First-principles data

Calculations on an O atom (bonded to 3 Ga and 1 Zn; 3.88 Å from the defect) at an O vacancy (charge +2; the missing O was bonded to 2 Ga and 2 Zn; nearest metals Ga at 2.2 Å, Ga at 2.4 Å, Zn at 2.5 Å, Zn at 2.8 Å and Ga at 3.4 Å) in gallium zinc oxide (amorphous, 5 Ga per 1 Zn) with r2SCAN meta-GGA (remark: such values missed their lab check; a learned potential made the glass) yield a C_Q (e²qQ/h) of ¹⁷O of 4.23 MHz and an electric-field-gradient (EFG) asymmetry η of 0.53.
Calculations on an O atom (bonded to 1 In and 3 Zn; 3.62 Å from the defect) at an O vacancy (charge 0; the missing O was bonded to 3 In and 2 Zn; nearest metals Zn at 1.6 Å, In at 1.9 Å, In at 2.4 Å, Zn at 2.4 Å and In at 2.7 Å) in indium zinc oxide (amorphous, 1 In per 2 Zn) with r2SCAN meta-GGA (remark: such values missed their lab check; a learned potential made the glass; includes a lasting rearrangement of the glass) yield a C_Q (e²qQ/h) of ¹⁷O of 3.37 MHz and an electric-field-gradient (EFG) asymmetry η of 0.80.